Simulation summary

amorphous In-Ga-Zn oxide (In:Ga:Zn = 10:1:1), In atom (neighbours O at 2.06, 2.12, 2.17, 2.20, 2.35 and 2.43 Å; nearest metal In at 3.25 Å; 5.93 Å from the defect) at an O vacancy holding one H (charge 0; as H on metal; the missing O was bonded to 4 In; nearest metals In at 1.9 Å, In at 2.3 Å, Zn at 2.6 Å, In at 2.8 Å and In at 2.9 Å) | HSE06 on r2SCAN geometries (remark: not checked against measurements; a learned potential made the glass; it may ionize in a larger cell; this method's Ga and In couplings were 30 to 70% too small in two measured radicals; the isotropic part lacks core polarization; this form is never the stable one in HSE06) | isotropic hyperfine interaction with the indium-115 nucleus 98.0 MHz | ¹¹⁵In hyperfine coupling tensor principal component (smallest in magnitude) 95.0 MHz | ¹¹⁵In hyperfine coupling tensor principal component (intermediate in magnitude) 95.0 MHz | ¹¹⁵In HFCC (largest-magnitude principal component) 104 MHz
amorphous In-Zn mixed oxide with a molar In-to-Zn ratio of 2:1, In atom (neighbours O at 2.08, 2.11 and 2.14 Å; nearest metal In at 3.39 Å; 2.0 Å from the defect) with the most spin in its sphere at an O vacancy (charge +1; the missing O was bonded to 3 In; nearest metals In at 2.0 Å, In at 2.1 Å, In at 2.9 Å, In at 3.2 Å and In at 3.7 Å) | LAK on r2SCAN geometries (remark: not checked against measurements; a learned potential made the glass; it may ionize in a larger cell; the isotropic part lacks core polarization; this form is never the stable one in HSE06) | isotropic hyperfine interaction with the indium-115 nucleus 4058 MHz | ¹¹⁵In hyperfine coupling tensor principal component (smallest in magnitude) 3986 MHz | ¹¹⁵In hyperfine coupling tensor principal component (intermediate in magnitude) 3992 MHz | ¹¹⁵In HFCC (largest-magnitude principal component) 4197 MHz
amorphous In-Zn mixed oxide with a molar In-to-Zn ratio of 1:1, In atom (neighbours O at 2.05, 2.08, 2.14, 2.19 and 2.29 Å; nearest metal Zn at 2.97 Å; 2.9 Å from the defect) at interstitial H (charge 0; as H on metal; nearest metals Zn at 1.8 Å, Zn at 1.8 Å, In at 2.9 Å, In at 3.0 Å and Zn at 3.2 Å) | HSE06 on r2SCAN geometries (remark: a learned potential made the glass; the structure isn't a minimum in HSE06; this method's Ga and In couplings were 30 to 70% too small in two measured radicals; the isotropic part lacks core polarization; this form is never the stable one in HSE06) | isotropic hyperfine interaction with the indium-115 nucleus -56.2 MHz | ¹¹⁵In hyperfine coupling tensor principal component (smallest in magnitude) -54.0 MHz | ¹¹⁵In hyperfine coupling tensor principal component (intermediate in magnitude) -55.2 MHz | ¹¹⁵In HFCC (largest-magnitude principal component) -59.5 MHz
amorphous In-Ga-Zn-O (In:Ga:Zn = 1:3:6), In atom (neighbours O at 2.09, 2.13, 2.14, 2.23 and 2.26 Å; nearest metal Zn at 3.26 Å; 2.48 Å from the defect) at an O vacancy (charge +1; the missing O was bonded to 1 In, 2 Ga and 1 Zn; nearest metals Ga at 1.7 Å, Zn at 1.9 Å, In at 2.5 Å, Ga at 2.7 Å and Ga at 3.0 Å) | HSE06 on r2SCAN geometries (remark: not checked against measurements; a learned potential made the glass; it may ionize in a larger cell; this method's Ga and In couplings were 30 to 70% too small in two measured radicals; the isotropic part lacks core polarization; this form is never the stable one in HSE06) | isotropic hyperfine interaction with the indium-115 nucleus 543 MHz | ¹¹⁵In hyperfine coupling tensor principal component (smallest in magnitude) 537 MHz | ¹¹⁵In hyperfine coupling tensor principal component (intermediate in magnitude) 540 MHz | ¹¹⁵In HFCC (largest-magnitude principal component) 553 MHz